Computed values

the reaction HCHO* → HCO* + H* on Rh(111) precovered with 3.0 PF3 per nm², 1.01 nm² cell
functional: harmonic transition-state theory on RPBE//rev-vdW-DF2
log10 of the forward rate constant in s⁻¹ (200 °C): 12.3
log10 of the forward rate constant in s⁻¹ (300 °C): 12.4
log10 of the forward rate constant in s⁻¹ (400 °C): 12.6
log10 of the backward rate constant in s⁻¹ (300 °C, per site at unit coverages): 7.3

elementary step CH3* → CH2* + H* over Ir(211) in the presence of 8.2 preadsorbed CH3 species per nm², in-plane cell area 1.09 nm²
functional: optB88-vdW//rev-vdW-DF2
remark: the same calculation in rev-vdW-DF2 missed its lab check on clean surfaces' barriers; the layer rearranges into a higher form than its reference, and a lower one may exist; the barrier may be too high, as the path starts above the reactants' lowest state
reverse activation barrier from the separately adsorbed products: 0.60 eV

non-crystalline In-Ga oxide of metal composition In:Ga = 3:1, O atom (neighbours Ga at 1.94 Å (which has 5 O), In at 2.05 Å (6 O), In at 2.09 Å (6 O)), quenched sample no. 7, free of defects, convolved with a 1 eV broadening function, energies calibrated on the observed peak of ZnO
functional: LAK with a full core hole on r²SCAN geometries
remark: such values missed their lab check; a learned potential made the glass
onset of the O K-edge absorption (where the cross-section reaches 0.25 Mb): 531.53 eV
centroid of the O K-edge absorption (over 528 to 548 eV): 538.56 eV
peak energy of the O K-edge absorption (1st of 3 peaks): 533.6 eV
peak energy of the O K-edge absorption (2nd of 3 peaks): 537.7 eV
peak energy of the O K-edge absorption (3rd of 3 peaks): 540.9 eV

amorphous In-Ga-Zn oxide (In:Ga:Zn = 1:2:1), Ga atom (bonded to 5 O; 3.93 Å from the defect) at an O vacancy holding two H (charge 0; as two H on metals; the missing O was bonded to 2 Ga and 1 Zn; nearest metals Zn at 1.7 Å, Ga at 1.9 Å, Ga at 2.1 Å, Ga at 3.1 Å and Zn at 3.3 Å)
functional: r2SCAN
remark: not checked against measurements; a learned potential made the glass; with the core hole its sign may differ
initial-state Ga 1s binding-energy shift (relative to its element's mean in the defect-free film): 0.23 eV
initial-state Ga 1s binding-energy shift (relative to the same atom without the defect): -0.07 eV

VN (P-6m2, #187), Fe diffusion by exchange with a vacancy, V-site substitutional–vacancy pair, vacancy also on the V site
functional: PBEsol on r²SCAN geometries
remark: not checked against measurements
solute-vacancy binding energy (positive if they attract): 0.02 eV

reaction AlH(CH3)2* → Al(CH3)2* + H* on Al-terminated θ-CuAl2(001) precovered with 2.2 hfac per nm², 1.83 nm² cell, hfac: hexafluoroacetylacetonate
functional: RPBE//rev-vdW-DF2
remark: the layer has a lower arrangement that the search missed; counts from the reactant's rearranged layer; the search may have missed a lower arrangement of the layer
energy of the transition state relative to the gas-phase reactant: 0.27 eV

aqueous cleavage of the Si-H bond of Si-H at a corner of a ten-atom cage cut from silicon and capped with H, as on a (111) face (a cluster model of silicon) by water (helped by NH3), 3 extra explicit H2O, [etchant] = 1 M, associative pathway
functional: ωB97M-V/SMD//B3LYP-D4
remark: this method missed its lab check; in ωB97M-V/SMD it lies below a neighboring minimum, so is no barrier from that side
Gibbs energy of the third transition state relative to the separated reactants (H transfer, 25 °C): 98.3 kJ/mol

TiN (Fm-3m), open step along [11-2] on the Ti-ended (111) surface, unreconstructed, one layer high, from the vicinal (7 11 9) surface with terraces 13.4 Å wide, lowest-energy edge termination in PBEsol at midway chemical potentials, whose least coordinated atom is Ti with 3 neighbours, with 1 more N atom per period than the crystal and its terraces would have, for the Ti atom with 4 neighbours within 2.53 Å
functional: PBEsol
outward displacement from the bulk site (normal to the vicinal surface): -0.05 Å
mean change in its bond lengths from the bulk: -2.4 %
centre of its occupied d states (relative to the Fermi level): -2.94 eV